Calculated properties

NiAs-type PtSn (P63/mmc) was studied in DFT-r2SCAN, where its density of states within about 0.2 eV of the Fermi energy equals 0.340 states/eV per atom and its mean carrier speed at the Fermi energy equals 10.38 10⁵ m/s. Within DFT-PBE, monoclinic RuCoSi2 (P21) is found to have a density of states within about 0.2 eV of the Fermi energy of 0.468 states/eV per atom, a spin polarisation in the vicinity of the Fermi level of -16.90 % and a maximum local spin moment of 0.688 μB. Within DFT-PBEsol, a (110)-oriented surface of bcc Cr (10.0 Å slab) (remark: doubtful) is found to have a density of states within about 0.2 eV of the Fermi energy of 0.965 states/eV per atom. A (010)-oriented surface of orthorhombic Pd2Pt4Ge3 (Amm2) (5.8 Å slab) was studied in DFT-PBE, where its density of states within about 0.2 eV of the Fermi energy equals 0.499 states/eV per atom. Within DFT-PBEsol, a (010)-oriented surface of orthorhombic PtPdGe2 (Pmc21) (12.3 Å slab) is found to have a density of states within about 0.2 eV of the Fermi energy of 0.461 states/eV per atom. A two-dimensional structure of trigonal HfSeTe (P-3m1) (1 monolayer) was studied in DFT-PBE, where its density of states within about 0.2 eV of the Fermi energy equals 0.223 states/eV per atom. The (110) surface of bcc Fe (Im-3m) (13.8 Å film) was studied in DFT (LDA), where its density of states within about 0.2 eV of the Fermi energy equals 1.062 states/eV per atom, its spin polarisation in the vicinity of the Fermi level equals 24.30 % and its maximum local spin moment equals 2.496 μB. A two-dimensional structure of monoclinic TaMoSe4 (Cm) (5 ML) was studied in DFT (LDA), where its density of states within about 0.2 eV of the Fermi energy equals 0.603 states/eV per atom. CsCl-type TiCo was studied in DFT-PBEsol, where its density of states within about 0.2 eV of the Fermi energy equals 1.455 states/eV per atom, its mean carrier speed at the Fermi energy equals 2.993 10⁵ m/s and its maximum local spin moment equals 0.001 μB. A (110)-oriented surface of cubic LuH2 (7.1 Å slab) was studied in DFT-PBE, where its density of states within about 0.2 eV of the Fermi energy equals 0.265 states/eV per atom. A (010)-oriented surface of orthorhombic CoNi2Al2 (Imm2) (5.3 Å slab) was studied in DFT-PBE, where its density of states within about 0.2 eV of the Fermi energy equals 1.194 states/eV per atom. A (001)-oriented surface of orthorhombic HfTa2C3 (Cmcm) (4.5 Å slab) was studied in rev-vdW-DF2, where its density of states within about 0.2 eV of the Fermi energy equals 0.328 states/eV per atom. A (10-10)-oriented slab of CaLi2 (slab thickness of about 11 Å) was studied in BLYP, where its density of states within about 0.2 eV of the Fermi energy equals 0.784 states/eV per atom. A (110)-oriented surface of tetragonal Hf2TiCN2 (I4/mmm) (8.9 Å slab) was studied in DFT-PBE, where its density of states within about 0.2 eV of the Fermi energy equals 0.230 states/eV per atom. A (110)-oriented surface of orthorhombic Ti2HgSn (Pmmm) (9.7 Å slab) was studied in revPBE, where its density of states within about 0.2 eV of the Fermi energy equals 1.095 states/eV per atom. A (110)-oriented surface of tetragonal Li2GaPTe (P4/mmm) (10.1 Å slab) was studied in DFT (LDA) (remark: doubtful), where its density of states within about 0.2 eV of the Fermi energy equals 0.271 states/eV per atom.